formula	symmetry	case	method	result
AgNiF₄	P2₁/c	↑↑↓↓ spin order	DFT-PBEsol	density of electronic states g(E) within roughly 0.4 eV on either side of the Fermi level 0.582 states/eV per atom; maximum local spin moment 1.199 μ_B; magnetic energy difference E − E(FM start) 37.39 meV per Ni atom
trüstedtite (trinickel tetraselenide)	-	biaxial ε∥ = +1%, (001) plane	OFR2	density of electronic states g(E) within roughly 0.4 eV on either side of the Fermi level 0.646 states/eV per atom
Fe₁₀CoPt	P1̄	-	DFT (r2SCAN)	density of electronic states g(E) within roughly 0.4 eV on either side of the Fermi level 0.453 states/eV per atom; spin polarization ratio near the Fermi energy -44.40 %; maximum local spin moment 2.923 μ_B
CrSn₂O₆	P4₂/mnm	uniaxial strain ∥ [110]: -1.6%	DFT-PBEsol	density of electronic states g(E) within roughly 0.4 eV on either side of the Fermi level 0.252 states/eV per atom; spin polarization ratio near the Fermi energy 99.97 %; maximum local spin moment 1.980 μ_B; ΔE vs. the undeformed cell 3.536 meV atom⁻¹; uniaxial stress (tension positive) -5.980 GPa
Cu₃GeS₄	Pmn2₁	-	DFT-PBEsol	density of electronic states g(E) within roughly 0.4 eV on either side of the Fermi level 0.486 states/eV per atom
Sc₃Ti₅N₈	R3̄m	uniaxial strain ∥ [11̄00]: +1%	DFT (r2SCAN)	density of electronic states g(E) within roughly 0.4 eV on either side of the Fermi level 0.356 states/eV per atom; ΔE vs. the undeformed cell 1.317 meV atom⁻¹; uniaxial stress (tension positive) 4.407 GPa
Hf4CO	Imma	-	hybrid DFT (HSE06)	density of electronic states g(E) within roughly 0.4 eV on either side of the Fermi level 0.464 states/eV per atom; total energy with respect to the Cmmm structure 77.56 meV atom⁻¹
TiSn₂	Fddd	same cell size and shape as MoSn₂	BLYP	density of electronic states g(E) within roughly 0.4 eV on either side of the Fermi level 0.740 states/eV per atom
Ge₄P₅N₃	R3	same cell size and shape as Sn₄P₅N₃	DFT (r2SCAN)	density of electronic states g(E) within roughly 0.4 eV on either side of the Fermi level 0.274 states/eV per atom
La₂CoPt₃Ge₄	P4̄m2	ferromagnetically ordered	DFT (r2SCAN)	density of electronic states g(E) within roughly 0.4 eV on either side of the Fermi level 0.462 states/eV per atom; spin polarization ratio near the Fermi energy 0.29 %; maximum local spin moment 1.388 μ_B
MoZr₃Se₆Te₂	P3m1	P = 4.5 GPa	r2SCAN+rVV10	density of electronic states g(E) within roughly 0.4 eV on either side of the Fermi level 0.312 states/eV per atom
VSn₃S₃Se₅	Pm	-	TASK	density of electronic states g(E) within roughly 0.4 eV on either side of the Fermi level 0.202 states/eV per atom; spin polarization ratio near the Fermi energy 82.96 %; maximum local spin moment 1.524 μ_B
BaSrCaFeO₆	P4₂/mmc	-	DFT (r2SCAN)	density of electronic states g(E) within roughly 0.4 eV on either side of the Fermi level 0.362 states/eV per atom; spin polarization ratio near the Fermi energy -87.44 %; maximum local spin moment 2.443 μ_B
tetragonal Mo5Si3	I4/mcm	at 4 GPa	MS-B86bl	density of electronic states g(E) within roughly 0.4 eV on either side of the Fermi level 0.620 states/eV per atom
PdAg₂Cu₃Sn₆	P3m1	uniaxial strain ∥ [0001]: +1%	vdW-DF-cx	density of electronic states g(E) within roughly 0.4 eV on either side of the Fermi level 0.366 states/eV per atom
ZrPt₆Ag	Amm2	-	TM	density of electronic states g(E) within roughly 0.4 eV on either side of the Fermi level 0.786 states/eV per atom